{"formula": "PdLaAs", "sg": "F-43m, No. 216", "xc": "SCAN+rVV10", "m_h* (harmonic average over directions) [m₀]": 0.161}
{"formula": "Al4NbTi", "sg": "Amm2, No. 38", "xc": "r²SCAN+SOC", "mean atomic volume [Å3/atom]": 16}